Computed values

MgGaAlO4 (space group Imma), neutral Al-on-Ga antisite, 28-atom cell / PBEsol / average outward breathing displacement of the defect's nearest neighbours -0.060 angstrom / greatest distance moved by any host atom 0.069 angstrom
Ti4Al2CN (space group P-3m1), neutral Al vacancy, 32-atom cell / PBE / average outward breathing displacement of the defect's nearest neighbours -0.001 angstrom / greatest distance moved by any host atom 0.038 angstrom
TaNb3N4 (space group Cm), neutral N vacancy (next to 4 Nb and 2 Ta), 24-atom cell / r2SCAN / average outward breathing displacement of the defect's nearest neighbours 0.017 angstrom / greatest distance moved by any host atom 0.022 angstrom
HfGe2SiO8 (space group No. 65), neutral vacant germanium site (VGe), simulation box of 24 atoms / PBEsol / average outward breathing displacement of the defect's nearest neighbours 0.152 angstrom / greatest distance moved by any host atom 0.764 angstrom
InGa2Al2Sb5 (space group No. 8), neutral antimony antisite on the gallium site (SbGa) (site 1 of 2), simulation box of 30 atoms / PBEsol / average outward breathing displacement of the defect's nearest neighbours 0.267 angstrom / greatest distance moved by any host atom 0.306 angstrom
Hf4AlN3 (space group No. 194), neutral vacant nitrogen site (VN) (site 2 of 2), simulation box of 48 atoms / PBE / average outward breathing displacement of the defect's nearest neighbours 0.030 angstrom / greatest distance moved by any host atom 0.049 angstrom
BeGePAs (space group R3m), neutral Be vacancy, 28-atom cell / PBEsol / average outward breathing displacement of the defect's nearest neighbours -0.180 angstrom / greatest distance moved by any host atom 0.181 angstrom
TiO2 (space group No. 74), neutral vacant titanium site (VTi), +3% biaxial strain in the (100) plane, 30-atom supercell / PBEsol / average outward breathing displacement of the defect's nearest neighbours 0.235 angstrom / greatest distance moved by any host atom 0.538 angstrom
cubic Ag2O (space group No. 224), neutral vacant silver site (VAg), simulation box of 24 atoms / PBEsol / average outward breathing displacement of the defect's nearest neighbours -0.292 angstrom / greatest distance moved by any host atom 0.292 angstrom
Zn2GaAl3O8 (space group Cm), neutral Al vacancy (site 2 of 3), 28-atom cell / LDA / average outward breathing displacement of the defect's nearest neighbours 0.235 angstrom / greatest distance moved by any host atom 0.297 angstrom
ordered Ta0.6Nb0.4C (space group No. 12), neutral vacant niobium site (VNb), simulation box of 30 atoms / PBEsol / average outward breathing displacement of the defect's nearest neighbours 0.032 angstrom / greatest distance moved by any host atom 0.099 angstrom
OsRuAl4 (space group C2/m), neutral Ru-on-Os antisite, 36-atom cell / PBEsol / average outward breathing displacement of the defect's nearest neighbours -0.003 angstrom / greatest distance moved by any host atom 0.012 angstrom
ordered NbS1.5Se0.5 (space group No. 156), neutral vacant selenium site (VSe), simulation box of 24 atoms / PBE+D3(BJ) / average outward breathing displacement of the defect's nearest neighbours 0.141 angstrom / greatest distance moved by any host atom 0.379 angstrom
Hf2SSe2Te (space group No. 6), neutral vacant selenium site (VSe) (site 1 of 2), simulation box of 24 atoms / r2SCAN+D3(BJ) / average outward breathing displacement of the defect's nearest neighbours 0.360 angstrom / greatest distance moved by any host atom 0.373 angstrom
MgCd4Se3Te2 (space group No. 8), neutral vacant tellurium site (VTe) (next to 4 Cd), simulation box of 30 atoms / r2SCAN / average outward breathing displacement of the defect's nearest neighbours -0.422 angstrom / greatest distance moved by any host atom 0.804 angstrom
zinc blende ZnS (space group No. 216), neutral vacant zinc site (VZn), simulation box of 32 atoms / PBE / average outward breathing displacement of the defect's nearest neighbours -0.032 angstrom / greatest distance moved by any host atom 0.054 angstrom
MoRe3S4Te4 (space group No. 160), neutral vacant sulfur site (VS) (next to 1 Mo and 2 Re), simulation box of 24 atoms / PBE / average outward breathing displacement of the defect's nearest neighbours -0.042 angstrom / greatest distance moved by any host atom 0.087 angstrom
YCo2Ge2 (space group No. 139), neutral vacant cobalt site (VCo), simulation box of 25 atoms / PBEsol / average outward breathing displacement of the defect's nearest neighbours -0.258 angstrom / greatest distance moved by any host atom 0.264 angstrom
CdZn3O4 (space group P3m1), neutral O vacancy (site 2 of 4), 32-atom cell / PBEsol / average outward breathing displacement of the defect's nearest neighbours -0.141 angstrom / greatest distance moved by any host atom 0.310 angstrom
ZrNBr (space group No. 59), neutral vacant nitrogen site (VN), simulation box of 24 atoms / r2SCAN+D3(BJ) / average outward breathing displacement of the defect's nearest neighbours 0.056 angstrom / greatest distance moved by any host atom 0.107 angstrom
CaMgSi (space group Pnma), neutral Si vacancy, 24-atom cell / PBEsol / average outward breathing displacement of the defect's nearest neighbours 0.033 angstrom / greatest distance moved by any host atom 0.094 angstrom
sudovikovite (PtSe2), neutral selenium antisite on the platinum site (SePt), +1.5% biaxial strain in the (0001) plane, 27-atom supercell / PBE+D3(BJ) / average outward breathing displacement of the defect's nearest neighbours 0.184 angstrom / greatest distance moved by any host atom 0.184 angstrom
ordered AlSe0.5S0.5 (space group No. 160), neutral aluminum antisite on the sulfur site (AlS), simulation box of 28 atoms / PBE+D3(BJ) / average outward breathing displacement of the defect's nearest neighbours 0.406 angstrom / greatest distance moved by any host atom 0.541 angstrom
InGaAsBi (space group Pmm2), neutral Bi vacancy, under +2.4% of biaxial strain in the (100) plane ({100} on the underlying tetragonal axes), 32-atom cell / PBE / average outward breathing displacement of the defect's nearest neighbours 0.014 angstrom / greatest distance moved by any host atom 0.655 angstrom